Simulation summary

- Ta-Cr-Ru compound Ta2CrRu in Fm-3m, lattice fixed to that of Ta2WRu: PBEsol net moment 0.00 μB/atom
- Sc-Rh-Ag compound ScRh2Ag in P4/mmm: BEEF-vdW energy of formation -0.44 eV/atom
- perovskite BiInO3 in Pna21, (001)-plane biaxial strain: +2.4%: DD-r2SCANH theoretical band gap 4.62 eV
- lithium magnesium mercury antimonide Li2MgHgSb2 in P-4m2: r2SCAN hole mass (harmonic mean over directions) 0.123 m_e
- Ru-Co-Ga compound RuCoGa2 in P4/mmm, lattice fixed to that of RuPtGa2: r2SCAN+rVV10 density of states within about 0.2 eV of the Fermi level 0.445 states/eV per atom, mean Fermi velocity 4.497 10⁵ m/s, spin polarisation near the Fermi level -45.14 %, largest spin moment on one atom 1.091 μB
- In2Al2SbAs3 in P-4m2, uniaxial strain ∥ [001]: -0.75%: PBEsol (remark: without LO-TO splitting) top optical phonon 343 cm-1
- Na3OI in Pm-3m: WC volume 20.5 Å³/atom
- barium copper tin germanide BaCuSnGe2 in I4mm: LAK (remark: doubtful: it includes the strain energy of another functional's geometry) energy of formation -0.24 eV/atom